Calculated properties

[BEEF-vdW] monoclinic Br4OTlW in C2/m, No. 12, neutral Br vacancy (V_Br) (site 1 of 2), 28-atom cell, from the pure elements (remark: doubtful: it includes the strain energy of another functional's geometry): formation energy = 2.11 eV
[rMS-RPBEl] BaSrAu4 in P6/mmm, neutral Sr vacancy, 24-atom cell, from the pure elements (remark: doubtful: it includes the strain energy of another functional's geometry): formation energy = 3.18 eV